Simulation summary

r2SCAN+rVV10 predicts that Ho2Te5O13 (P-1) has a density of 6.56 g/cm³ and an energy above competing phases of 6 meV/atom.